splitting of surface-bound MoO2I into surface-bound MoO2 and one iodine adatom on the molybdenum/silicon-terminated (110) face of tetragonal MoSi2 | harmonic transition-state theory on r2SCAN+rVV10//rev-vdW-DF2 (remark: the same calculation in rev-vdW-DF2 missed its lab check on barriers; the saddle has no imaginary mode on a rigid slab) | lg(k_fwd/s⁻¹) at 200 °C: 7.8 | lg(k_fwd/s⁻¹) at 300 °C: 8.6 | lg(k_fwd/s⁻¹) at 400 °C: 9.1 | log₁₀(k_−1/s⁻¹), reverse step, per site with θ = 1 for each reacting adsorbate, T = 300 °C: 9.8
CH3CH2I* → CH3CHI* + H* on Mo(110) precovered with 4.5 N(CH3)2/nm², supercell area of 1.12 nm² | harmonic transition-state theory on r2SCAN+rVV10//rev-vdW-DF2 (remark: the same calculation in rev-vdW-DF2 missed its lab check on clean surfaces' barriers; the program warned about an electronic state; the layer rearranges into a higher form than its reference, and a lower one may exist; may be too fast, as any rise to the separated fragments isn't counted; a reactant or product has no intact minimum; further bonds break past the saddle) | lg(k_fwd/s⁻¹) at 200 °C: -6.8 | lg(k_fwd/s⁻¹) at 300 °C: -3.6 | lg(k_fwd/s⁻¹) at 400 °C: -1.3
reaction Al(N(CH3)2)3* → Al(N(CH3)2)2* + N(CH3)2* on Al/Ni-terminated NiAl(110) precovered with 1.2 iPr-amd per nm², 1.64 nm² cell, iPr-amd: N,N'-diisopropylacetamidinate | harmonic transition-state theory on optB88-vdW//rev-vdW-DF2 (remark: the same calculation in rev-vdW-DF2 missed its lab check on clean surfaces' barriers; may be too fast, as any rise to the separated fragments isn't counted) | lg(k_fwd/s⁻¹) at 200 °C: 4.6 | lg(k_fwd/s⁻¹) at 300 °C: 6.1 | lg(k_fwd/s⁻¹) at 400 °C: 7.2
surface reaction BCl3_ads → BCl2_ads + Cl_ads on single-crystal Rh(100) | harmonic transition-state theory on RPBE//rev-vdW-DF2 | lg(k_fwd/s⁻¹) at 200 °C: 13.0 | lg(k_fwd/s⁻¹) at 300 °C: 13.1 | lg(k_fwd/s⁻¹) at 400 °C: 13.1 | log₁₀(k_−1/s⁻¹), reverse step, per site with θ = 1 for each reacting adsorbate, T = 300 °C: 4.2 | log10 of the reactive uptake coefficient per gas-surface collision at T = 300 °C: -1.4
CH2CCCCH(ads) → CH2CCC(ads) + CH(ads) on mixed-terminated (Co/Si) CoSi2(110) | harmonic transition-state theory on rev-vdW-DF2 (remark: this method missed its lab check on barriers; the surface itself rearranges) | lg(k_fwd/s⁻¹) at 200 °C: 0.3 | lg(k_fwd/s⁻¹) at 300 °C: 2.6 | lg(k_fwd/s⁻¹) at 400 °C: 4.3 | log₁₀(k_−1/s⁻¹), reverse step, per site with θ = 1 for each reacting adsorbate, T = 300 °C: 3.8
reaction Ru(CH2CHCHCH2)(PhEt)* → Ru(CH2CHCHCH2)* + PhEt* on Ru(10-15) precovered with 11.8 H per nm², 1.69 nm² cell, PhEt: ethylbenzene | harmonic transition-state theory on optB88-vdW//rev-vdW-DF2 (remark: the same calculation in rev-vdW-DF2 missed its lab check on clean surfaces' barriers; an adsorbate's ring lies on the surface, and has nearly left its metal; may be too fast, as any rise to the separated fragments isn't counted) | lg(k_fwd/s⁻¹) at 200 °C: 11.6 | lg(k_fwd/s⁻¹) at 300 °C: 11.9 | lg(k_fwd/s⁻¹) at 400 °C: 12.1
Ni(tmeda)Cl2* + AlH(CH3)2* → Ni(tmeda)Cl* + AlH(CH3)2Cl* on the Al-terminated Ni2Al3(10-11) surface, tmeda: tetramethylethylenediamine | harmonic transition-state theory on rev-vdW-DF2 (remark: this method missed its lab check on barriers; a lower path, on which other bonds change too, may exist; a much lower path may exist) | 200 °C forward rate constant per site at unit coverages, log10(k/s⁻¹): -0.1 | 300 °C forward rate constant per site at unit coverages, log10(k/s⁻¹): 2.2 | 400 °C forward rate constant per site at unit coverages, log10(k/s⁻¹): 3.8 | log₁₀(k_−1/s⁻¹), reverse step, per site with θ = 1 for each reacting adsorbate, T = 300 °C: -1.5
surface reaction AlBrI3* → AlI3* + Br* on aluminum-terminated D023-ZrAl3(110) | harmonic transition-state theory on r2SCAN+rVV10//rev-vdW-DF2 (remark: the same calculation in rev-vdW-DF2 missed its lab check on barriers; only an estimate, as no saddle converged; further bonds break past the saddle) | lg(k_fwd/s⁻¹) at 200 °C: 5.6 | lg(k_fwd/s⁻¹) at 300 °C: 6.8 | lg(k_fwd/s⁻¹) at 400 °C: 7.6 | log₁₀(k_−1/s⁻¹), reverse step, per site with θ = 1 for each reacting adsorbate, T = 300 °C: -3.9
the reaction Zr(MeCp)2(CH3)* → Zr(MeCp)(CH3)* + (MeCp)* on Si-terminated ZrSi2(021) (axes c < a < b) | harmonic transition-state theory on optB88-vdW//rev-vdW-DF2 (remark: the same calculation in rev-vdW-DF2 missed its lab check on barriers; DFT didn't follow the whole path; further bonds break past the saddle) | lg(k_fwd/s⁻¹) at 200 °C: 4.6 | lg(k_fwd/s⁻¹) at 300 °C: 6.2 | lg(k_fwd/s⁻¹) at 400 °C: 7.3 | log₁₀(k_−1/s⁻¹), reverse step, per site with θ = 1 for each reacting adsorbate, T = 300 °C: 2.4
reaction Ru(acac)2(CO)* → Ru(acac)2* + CO* on Al/Ru-terminated RuAl(110), acac: acetylacetonate | harmonic transition-state theory on RPBE//rev-vdW-DF2 (remark: the barrier may be too low, as DFT didn't follow the whole path) | lg(k_fwd/s⁻¹) at 200 °C: 6.3 | lg(k_fwd/s⁻¹) at 300 °C: 7.6 | lg(k_fwd/s⁻¹) at 400 °C: 8.4 | log₁₀(k_−1/s⁻¹), reverse step, per site with θ = 1 for each reacting adsorbate, T = 300 °C: 3.0
C2H2(ad) → CHC(ad) + H(ad) on Al/Ir-terminated IrAl(110) precovered with 15.6 × 10¹⁴ Al atoms/cm², supercell area of 1.02 nm² | harmonic transition-state theory on rev-vdW-DF2 (remark: this method missed its lab check on clean surfaces' barriers) | lg(k_fwd/s⁻¹) at 200 °C: -3.9 | lg(k_fwd/s⁻¹) at 300 °C: -0.9 | lg(k_fwd/s⁻¹) at 400 °C: 1.2 | log₁₀(k_−1/s⁻¹), reverse step, per site with θ = 1 for each reacting adsorbate, T = 300 °C: 5.7 | log10 of the reactive uptake coefficient per gas-surface collision at T = 300 °C: -0.1
surface reaction CH3CH(CH3)OH* → CH3CH(CH3)O* + H* on the (111) face of iridium at an initial methylcyclopentadienyl (MeCp) coverage of 1.9 nm⁻², supercell area of 1.61 nm² | harmonic transition-state theory on RPBE//rev-vdW-DF2 (remark: may be too fast, as any rise to the separated fragments isn't counted; the reactant is unbound in this method, so this means little) | lg(k_fwd/s⁻¹) at 200 °C: 2.7 | lg(k_fwd/s⁻¹) at 300 °C: 4.3 | lg(k_fwd/s⁻¹) at 400 °C: 5.4
dissociation of adsorbed SiCl4 into adsorbed SiCl3 and Cl on O-covered, Si-terminated tetragonal WSi2(112) (2.4 O nm⁻²), supercell area of 1.24 nm² | harmonic transition-state theory on rev-vdW-DF2 (remark: this method missed its lab check on clean surfaces' barriers; the layer rearranges into a lower form than its reference; the layer has a lower arrangement that the search missed; counts from the reactant's rearranged layer; the top may be too high, as its layer is in a higher form than the reactant's) | lg(k_fwd/s⁻¹) at 200 °C: 3.4 | lg(k_fwd/s⁻¹) at 300 °C: 5.0 | lg(k_fwd/s⁻¹) at 400 °C: 6.1
Cl loss from adsorbed Al(CH3)2Cl to give Al(CH3)2* and Cl* on the Al/Sc termination of Al3Sc(111) after preadsorption of 4.3 N(CH3)2/nm², supercell area of 1.16 nm² | harmonic transition-state theory on rev-vdW-DF2 (remark: this method missed its lab check on clean surfaces' barriers; the surface itself rearranges; the layer rearranges into a higher form than its reference, and a lower one may exist; an adsorbed state may be short-lived; the barrier may be far too high, as the path may not begin at the reactant's lowest pose; a lower path, on which other bonds change too, may exist; may be too fast, as any rise to the separated fragments isn't counted) | lg(k_fwd/s⁻¹) at 200 °C: -1.7 | lg(k_fwd/s⁻¹) at 300 °C: 0.7 | lg(k_fwd/s⁻¹) at 400 °C: 2.4
decomposition of MoOCl4* to MoOCl3* + Cl* over silicon-terminated Mo3Si(110) with preadsorbed molybdenum (17.7 atoms/nm²), supercell area of 1.35 nm² | harmonic transition-state theory on r2SCAN+rVV10//rev-vdW-DF2 (remark: the same calculation in rev-vdW-DF2 missed its lab check on clean surfaces' barriers; an adsorbed state may be short-lived; it may split as it lands; may be too fast, as any rise to the separated fragments isn't counted) | lg(k_fwd/s⁻¹) at 200 °C: 9.2 | lg(k_fwd/s⁻¹) at 300 °C: 9.8 | lg(k_fwd/s⁻¹) at 400 °C: 10.3
Si3H8* + F* → SiH3SiH2SiH2* + HF* at the Si-terminated (10-12) facet of NbSi2 with 16.3 F per nm² already preadsorbed, supercell area of 1.53 nm² | harmonic transition-state theory on rev-vdW-DF2 (remark: this method missed its lab check on clean surfaces' barriers; the surface itself rearranges; the layer rearranges into a lower form than its reference; it may split as it lands; the layer rearranges into a higher form than its reference, and a lower one may exist; the layer has a lower arrangement that the search missed; may include a further rebuilding of the surface) | 200 °C forward rate constant per site at unit coverages, log10(k/s⁻¹): -8.3 | 300 °C forward rate constant per site at unit coverages, log10(k/s⁻¹): -4.7 | 400 °C forward rate constant per site at unit coverages, log10(k/s⁻¹): -2.2